Formula, Space group, System, Method, Remark, Result
CH3CH2OH* → CH2CH2OH* + H* on Ru(0001) at a DMPD precoverage of 1.3 nm⁻², -, "1.59 nm² cell, dmpd: 2,4-dimethylpentadienyl", harmonic transition-state theory on RPBE//rev-vdW-DF2, -, "log10 kb (s⁻¹ per site, unit coverages) at 300 °C 6.4"
monoclinic ZrO2, -, "substitutional Te impurity at the O site, charge -1, spin 1/2, on the O site with 3 Zr at a mean 2.09 Å, about C1 symmetry, nucleus: Zr with 7 O at 2.06 to 2.26 Å, 3.22 Å from the atom with the most spin", HSE06, "hardly checked against measurements for such a metal; much of the isotropic part may be the PAW potential's error; the isotropic part is numerically unsure by about 3 MHz; the orbital term is left out, and may be large; the isotropic part lacks core polarization", isotropic hyperfine parameter a for zirconium-91 6.70 MHz
amorphous HfO2 with 6.7 OH per nm², -, "surface O atom (bonded to Hf, and to Hf of the adsorbate; 0.1 Å below the adsorbate-free surface's top heavy atom) beside the adsorbed product of the step O-H* + O-Hf(C5H5)(NMe2)2* → (O)2Hf(C5H5)(NMe2)* + HNMe2 (earlier: HfCp(NMe2)3 binds at O-H and loses NMe2 as HNMe2), coverage 0.84 per nm²", HSE06 ΔSCF on r²SCAN+rVV10 geometries, "its lab check passed, but had no case like this; one small patch, and a learned potential made the glass; the product may have lower forms", BE(O 1s) relative to E_vac of the surface prior to adsorption (single-line experimental calibration) 533.95 eV; XPS chemical shift of O 1s from the substrate component -0.40 eV
antipolar orthorhombic Pbca ZrO2 with a terbium cation fraction of 6.25% and a compensating oxygen-vacancy concentration of 1.56% of O sites, -, "fully relaxed, single Zr30Tb2O63 SQS", LDA, not checked against measurements, energy referenced to the polar Pca21 structure -8.3 meV per formula unit
"InGaZnO4 (amorphous, low density, 5.24 g/cm³)", -, "In atom (neighbours O at 2.11, 2.13, 2.13, 2.16 and 2.21 Å; nearest metal Zn at 3.02 Å; 6.9 Å from the defect) at an O vacancy holding one H (charge 0; as H on metal; the missing O was bonded to 2 Ga and 1 Zn; nearest metals Ga at 1.8 Å, Ga at 1.8 Å, In at 3.0 Å, Zn at 3.1 Å and Zn at 4.0 Å)", r2SCAN, not checked against measurements; a learned potential made the glass; this method's Ga and In couplings were 30 to 70% too small in two measured radicals; the isotropic part lacks core polarization; this form is never the stable one in HSE06, A_iso(¹¹⁵In) 42.2 MHz; weakest principal hyperfine coupling to the indium-115 nucleus 41.5 MHz; A_mid(¹¹⁵In) (hyperfine principal value of intermediate magnitude) 41.5 MHz; A_max(¹¹⁵In) (hyperfine principal value of largest magnitude) 43.7 MHz
rutile GeO2, P42/mnm, "substitutional vanadium impurity at the Ge site, charge 0, spin 1/2, about D2h symmetry, nucleus: Ge with 6 O at 1.87 to 1.92 Å, 2.89 Å from the atom with the most spin, mean of 2 alike", DD-PBE0 on HSE06 geometries, -, e²qQ/h of ⁷³Ge -19.0 MHz; N↑ − N↓ in the atom's Voronoi cell 0.009 electrons
reconstructed adsorbate-free β-Si3N4(0001), -, "one impact of a neutral 50 eV Ar atom, incident 30° off normal, on a line 0.99 Å from N 1.7 Å below the top and 1.98 Å from Si 1.9 Å below the top, slab at 0 K, depth measured down from the highest host atom, negative above it", r²SCAN molecular dynamics, "one trajectory, not a mean", net potential-energy increase ΔEp after 0.8 fs -0.03 eV; net potential-energy increase ΔEp after 5 fs 0.05 eV; net potential-energy increase ΔEp after 9.2 fs 0.43 eV; net potential-energy increase ΔEp after 13.4 fs 1.89 eV; net potential-energy increase ΔEp after 17.6 fs 6.85 eV; net potential-energy increase ΔEp after 23.1 fs 12.71 eV
surface reaction SiCl4(a) → SiCl3(a) + Cl(a) on the Si termination of tetragonal WSi2(112) in the presence of 8.0 preadsorbed Cl atoms per nm², -, surface cell area 1.24 nm², RPBE//rev-vdW-DF2, "the surface itself rearranges; the layer has a lower arrangement that the search missed; the barrier may be too high, as the path starts above the reactants' lowest state; the layer rearranges into a higher form than its reference, and a lower one may exist; may include a further rebuilding of the surface; the reactant is unbound in this method, so this means little", activation barrier relative to the adsorbed reactant 4.51 eV
α-cristobalite SiO2(101) with 4.9 single silanols per nm², -, "band of the symmetric La-O stretch of OH bonded to La (one mode per cell) at the reacting site before the step La-O-H* + Hf(NMe2)4 → La-O-Hf(NMe2)3* + HNMe2 (earlier: LaCp3 binds at O-H and loses Cp as CpH, then H2O replaces the grafted group's Cp with OH, releasing CpH (twice)), 1.6 nm² cell", r²SCAN+rVV10, "other bonds also changed, which the equation doesn't show; less sure, as it couples to atoms that were held", relative contribution of the named vibration to the band 68 %
magnesium fluoride MgF2, P42/mnm, "rutile-type, pulled along [100] with all other stress components at zero", r2SCAN, -, elastic strain energy per atom under a tensile strain of 1% 0.3 meV atom⁻¹; elastic strain energy per atom under a tensile strain of 2.5% 1.7 meV atom⁻¹; elastic strain energy per atom under a tensile strain of 5% 6.7 meV atom⁻¹; elastic strain energy per atom under a tensile strain of 7.5% 15.3 meV atom⁻¹; elastic strain energy per atom under a tensile strain of 10% 27.1 meV atom⁻¹; elastic strain energy per atom under a tensile strain of 12.5% 42.2 meV atom⁻¹
HCN* → CN* + H* on Ir(100), -, -, harmonic transition-state theory on r²SCAN+rVV10//rev-vdW-DF2, the same calculation in rev-vdW-DF2 missed its lab check on barriers, "lg(k_fwd/s⁻¹) at 200 °C 7.4; lg(k_fwd/s⁻¹) at 300 °C 8.4; lg(k_fwd/s⁻¹) at 400 °C 9.2; log10 kb (s⁻¹ per site, unit coverages) at 300 °C 5.8; log10 of the reactive sticking coefficient at 300 °C 0.0"
gas-phase dissociative electron attachment e⁻ + In(OH)(Me-amd)2 → In(OH)(Me-amd)⁻ + Me-amd, -, "Me-amd: N,N'-dimethylacetamidinato", B2GP-PLYP-D3(BJ)//ωB97X-D3(BJ), not checked against measurements, thermochemical threshold at 0 K 1.67 eV
Ce dopant on the Hf site at the 180° (100) domain wall in orthorhombic Pca2_1 HfO2, -, "tetragonal pattern inverted, polar layers in register, defect in charge state 0 at (0, 0, 0) (non-polar parent cell), wall coverage 1 per 51 Å², O-crossing path for wall motion through the cation plane", r²SCAN+rVV10, not checked against measurements, "barrier to the wall stepping through the defect in the more favorable direction 0.007 eV; Eb (wall step through the defect, harder direction) 0.259 eV; ΔE_barrier for the DW to pass the defect, overall, easier direction 0.388 eV; overall migration barrier of the domain wall past the defect in the harder direction 0.430 eV; energy barrier for moving the defect-free domain wall over the same wall area 0.097 eV"
polar o-phase (Pca21) ZrO2 (010) film with 6 layers of metal ions and vacuum on both sides, -, "c as the polar axis, adsorbate-free 2×1 supercell of area 54 Å² containing 2 Y_Zr and 1 V_O, dopants in the second cation layer from the surface", PBEsol on r²SCAN+rVV10 geometries, the same calculation in r2SCAN+rVV10 missed its lab check; the doped film is only metastable; the doped film is only metastable with the dopants in the middle; includes a rearrangement of a face with the dopants in the middle, dopant segregation energy E_seg referenced to the film's middle layers (negative when segregation is favoured) 0.186 eV per Y
amorphous InGaZnO_x (In/Ga/Zn molar ratio 1/3/6), -, "O atom (bonded to 1 Ga and 2 Zn; to 1 Ga and 3 Zn without the defect; 3.41 Å from the defect) at interstitial H (charge +1; as a hydroxyl; nearest metals Zn at 2.4 Å, Zn at 2.4 Å, Zn at 2.6 Å, Ga at 2.8 Å and Zn at 2.8 Å)", r2SCAN, "such values missed their lab check; a learned potential made the glass; includes a lasting rearrangement of the glass; the sign means little, as η is near 1", ¹⁷O QCC (C_Q) 4.76 MHz; electric field gradient asymmetry parameter 0.99
HfZrO4, Pc, "W on Hf's site next to a vacancy of O, polar orthorhombic phase, Hf and Zr in alternate (001) planes, charge +2, on the O site with 2 Hf at 2.13 to 2.25 Å and 2 Zr at 2.13 to 2.26 Å, atom: Hf with 6 O at 2.01 to 2.22 Å, 2.4 Å from the defect", PBEsol ΔSCF on r²SCAN geometries, "such values missed their lab check, which had only other elements; the ground state's spin is unsure; the frozen core may make Hf's shifts 10 to 20% too large", "EB(Hf 4f) − EB(Hf 4f, perfect crystal) -0.07 eV"
protolytic elimination of HBr from SiBr2F2 + HF to form SiBrF3 in the gas phase, -, -, PW6B95-D3(BJ)//ωB97X-D3(BJ), the same calculation in ωB97M-V missed its lab check on activation energies, "enthalpy of activation at 298 K (singlet pathway, from separated reactants) 100.8 kJ/mol"
"I abstraction from adsorbed SiI2OC(CH3)(CHC(CH3)(O)), giving SiIOC(CH3)(CHC(CH3)(O))* + I*, on Co/Si-terminated CoSi2(110)", -, -, harmonic transition-state theory on rev-vdW-DF2, this method missed its lab check on barriers, "lg(k_fwd/s⁻¹) at 200 °C 11.8; lg(k_fwd/s⁻¹) at 300 °C 11.9; lg(k_fwd/s⁻¹) at 400 °C 12.0; log10 kb (s⁻¹ per site, unit coverages) at 300 °C 9.5"
a-InGaO (In:Ga = 1:5), -, "O atom (bonded to 2 Ga; 2.83 Å from the defect) at an O vacancy holding one H (charge -1; as H on metal; the missing O was bonded to 1 In and 2 Ga; nearest metals Ga at 1.8 Å, In at 2.1 Å, Ga at 2.1 Å, Ga at 3.4 Å and Ga at 3.6 Å)", r2SCAN, "such values missed their lab check; a learned potential made the glass; metals trap two of the electrons, and in HSE06 such forms are almost never as stable as charge +1", ¹⁷O QCC (C_Q) -4.98 MHz; electric field gradient asymmetry parameter 0.74
hafnon (HfSiO4), -, "complex formed by a Si-on-Hf antisite and a missing O atom, lowest formation energy configuration for each q", HSE06, not checked against measurements, "V_rel (q = 0) -8.3 Å3; dE_f/dε for biaxial strain in the (001) plane, tension positive, q = 0 285 meV/%; strain derivative of the defect formation energy for uniaxial stress along [100] (tensile strain positive), charge state 0, minimum over defect orientations 55 meV/%; strain derivative of the defect formation energy for uniaxial stress along [100] (tensile strain positive), charge state 0, maximum over defect orientations 216 meV/%"
"thermal ALD of ScSi on Sc/Si-terminated ScSi(010) (axes c < a < b) from ScCp2Cl, then SiCl4, then H2", -, "doses: 10 Pa for 2 s then 100 Pa for 10 s then 100 Pa for 10 s, with 5 s purges", a mean-field microkinetic model on r²SCAN+rVV10//rev-vdW-DF2 (worse than guessing on published processes), "this model missed its lab check; the model has no silicide that is richer in Si; the model has no sink for the precursor's carbon, so any that stays limits growth; some by-products' volatility is assumed; saturation is unsure, as dense layers rebuild the surface; no growth of ScSi, with solid ScCl3 favoured; that may be false, as this functional puts deposition too far uphill", net growth per cycle (GPC) of Sc at 100 °C 0.00 atoms/nm²; net growth per cycle (GPC) of Sc at 200 °C 0.00 atoms/nm²; net growth per cycle (GPC) of Sc at 300 °C 0.00 atoms/nm²
a-InGaO (In:Ga = 1:1), -, "O atom (bonded to 5 In; 3.68 Å from the defect) at an O vacancy (charge +2; the missing O was bonded to 2 In and 2 Ga; nearest metals Ga at 2.0 Å, Ga at 2.1 Å, In at 2.4 Å, In at 2.5 Å and Ga at 3.2 Å)", r2SCAN, "not checked against measurements; a learned potential made the glass; without the cell's charged background, about 0.2 eV higher per unit of positive charge; with the core hole its sign may differ", "initial-state O 1s core-level shift (CLS) from the mean O binding energy in the defect-free film 0.36 eV; ΔEB(O 1s, initial state) with respect to the same site in the defect-free cell 0.16 eV"
amorphous GaF3 (a-GaF3), -, "reaction Ga* + 3 F* + H(Me2amd)(g) → Ga vacancy + GaF2(Me2amd)(g) + HF(g) (Me2amd = N,N'-dimethylacetamidinate) at a top Ga atom (originally bonded to 5 F), 1.39 nm² surface cell", RPBE//r²SCAN+rVV10, r2SCAN+rVV10 missed its lab check on which materials etch; one site of one small amorphous model, energy of the overall reaction per atom removed 1.18 eV
product complex of the gas-phase protolysis Ru(C2H5)Cp(CO)2 + HBr → Ru(C2H5)Br(CO)2 + CpH, -, singlet spin state, r²SCAN-D4//ωB97X-D3(BJ), not checked against measurements, "enthalpy minus the summed enthalpies of the isolated reactants, all at 298 K -11.4 kJ/mol"